{"formula": "brownmillerite In2Sr2O5", "case": "+1.6% uniaxial strain along [100]", "xc": "MACE-MPA-0 (machine-learned potential)", "ΔE vs. the undeformed cell [meV/atom]": 1.136, "applied uniaxial stress (σ > 0 for tension) [GPa]": 1.416}
{"formula": "ordered Rb0.5K0.5Cl", "sg": "P4/mmm", "case": "+1.5% uniaxial strain along [100], other dimensions held", "xc": "PW91", "ΔE vs. the undeformed cell [meV/atom]": 0.636, "applied uniaxial stress (σ > 0 for tension) [GPa]": 0.376}
{"formula": "thallium bismuth diselenide", "sg": "R-3m", "case": "+2% biaxial strain in the (0001) plane", "xc": "r2SCAN+rVV10", "ΔE vs. the undeformed cell [meV/atom]": 4.745, "average in-plane stress (tensile positive) [GPa]": 1.271}
{"formula": "Ga2Al3", "sg": "C2/m", "case": "-3.6% biaxial strain in the (001) plane", "xc": "PET-MAD-S 1.6 (machine-learned potential)", "ΔE vs. the undeformed cell [meV/atom]": 11.63, "average in-plane stress (tensile positive) [GPa]": -3.377}
{"formula": "Co2RhTa", "sg": "P4/mmm", "case": "-0.75% biaxial strain in the (100) plane", "xc": "PET-OMat-S (machine-learned potential)", "ΔE vs. the undeformed cell [meV/atom]": 1.646, "average in-plane stress (tensile positive) [GPa]": -2.731}
{"formula": "BiCuSeO", "sg": "P4/nmm", "case": "-3% biaxial strain in the (110) plane, other dimensions held", "xc": "vdW-DF", "ΔE vs. the undeformed cell [meV/atom]": 19.24, "average in-plane stress (tensile positive) [GPa]": -5.738}
{"formula": "FeMn", "sg": "Pm-3m", "case": "+3% uniaxial strain along [111]", "xc": "MEAM (force field)", "ΔE vs. the undeformed cell [meV/atom]": 8.073, "applied uniaxial stress (σ > 0 for tension) [GPa]": 6.963}
{"formula": "ordered Sc0.6In0.4N", "sg": "R-3m", "case": "+2.4% biaxial strain in the (0001) plane", "xc": "GGA-PBEsol", "remark": "doubtful", "ΔE vs. the undeformed cell [meV/atom]": 17.62}
{"formula": "ReMoTa2S8", "sg": "Cm", "case": "+2.4% biaxial strain in the (100) plane, other dimensions held", "xc": "PBE+D3(BJ)", "ΔE vs. the undeformed cell [meV/atom]": 15.69, "average in-plane stress (tensile positive) [GPa]": 5.932}
{"formula": "MnCoNi6", "sg": "P4/mmm", "case": "+1.6% biaxial strain in the (001) plane", "xc": "MEAM (force field)", "ΔE vs. the undeformed cell [meV/atom]": 3.811, "average in-plane stress (tensile positive) [GPa]": 3.359}
{"formula": "LaYS3", "sg": "P3m1", "case": "+1% uniaxial strain along [11-20]", "xc": "GGA-PBE", "ΔE vs. the undeformed cell [meV/atom]": 0.081, "applied uniaxial stress (σ > 0 for tension) [GPa]": 0.122}
{"formula": "Mo4S4SeTe3", "sg": "Cm", "case": "+1.6% biaxial strain in the (100) plane, other dimensions held", "xc": "PBE+D3(BJ)", "ΔE vs. the undeformed cell [meV/atom]": 6.686, "average in-plane stress (tensile positive) [GPa]": 3.376}
{"formula": "ordered CdSe0.5Te0.5", "sg": "R3m", "case": "+1.5% biaxial strain in the (0001) plane", "xc": "vdW-DF2", "ΔE vs. the undeformed cell [meV/atom]": 2.747, "average in-plane stress (tensile positive) [GPa]": 0.807}
{"formula": "ordered Cs0.5K0.5Cl", "sg": "R-3m", "case": "+0.5% biaxial strain in the (0001) plane", "xc": "GGA-PBEsol", "ΔE vs. the undeformed cell [meV/atom]": 0.059, "average in-plane stress (tensile positive) [GPa]": 0.101}
{"formula": "ordered Ta0.5Nb0.5Mo", "sg": "P2/m", "case": "+3.6% uniaxial strain along [100]", "xc": "GGA-PBEsol", "remark": "doubtful", "ΔE vs. the undeformed cell [meV/atom]": 8.998}
{"formula": "CdCsI2Br", "sg": "Pmmm", "case": "+1.2% uniaxial strain along [010]", "xc": "PET-MAD-S 1.6 (machine-learned potential)", "ΔE vs. the undeformed cell [meV/atom]": 0.658, "applied uniaxial stress (σ > 0 for tension) [GPa]": 0.467}
{"formula": "Cd2MgPAs", "sg": "P3m1", "case": "+3.6% uniaxial strain along [11-20], other dimensions held", "xc": "MACE-MPA-0 (machine-learned potential)", "ΔE vs. the undeformed cell [meV/atom]": 6.522, "applied uniaxial stress (σ > 0 for tension) [GPa]": 2.474}
{"formula": "CrNaSe2", "sg": "R-3m", "case": "+3% biaxial strain in the (0001) plane, other dimensions held", "xc": "r²SCAN", "remark": "doubtful", "ΔE vs. the undeformed cell [meV/atom]": 15.79}
{"formula": "MnCoF4", "sg": "Cmmm", "case": "-0.8% uniaxial strain along [100]", "xc": "LDA+U", "remark": "doubtful: it includes the strain energy of another functional's geometry", "ΔE vs. the undeformed cell [meV/atom]": 0.049}
{"formula": "MoNi6Si6", "sg": "P6/mmm", "case": "+2.4% biaxial strain in the (0001) plane", "xc": "GFN1-xTB (tight binding)", "ΔE vs. the undeformed cell [meV/atom]": 5.478, "average in-plane stress (tensile positive) [GPa]": 2.376}
{"formula": "SbFeSe3", "sg": "R3", "case": "+1.6% uniaxial strain along [11-20], other dimensions held", "xc": "SevenNet-0 (machine-learned potential)", "ΔE vs. the undeformed cell [meV/atom]": 1.113, "applied uniaxial stress (σ > 0 for tension) [GPa]": 1.007}
{"formula": "InScN2", "sg": "Pna21", "case": "-1.2% uniaxial strain along [100]", "xc": "GGA-PBEsol", "ΔE vs. the undeformed cell [meV/atom]": 0.783, "applied uniaxial stress (σ > 0 for tension) [GPa]": -1.388}
{"formula": "ordered AlP0.5As0.5", "sg": "R3m", "case": "+4.5% biaxial strain in the (0001) plane, other dimensions held", "xc": "GFN1-xTB (tight binding)", "ΔE vs. the undeformed cell [meV/atom]": 39.69, "average in-plane stress (tensile positive) [GPa]": 5.889}
{"formula": "Ti4CN3", "sg": "R-3m", "case": "-1.5% biaxial strain in the (0001) plane", "xc": "PET-OMAD-S (machine-learned potential)", "ΔE vs. the undeformed cell [meV/atom]": 6.874, "average in-plane stress (tensile positive) [GPa]": -7.841}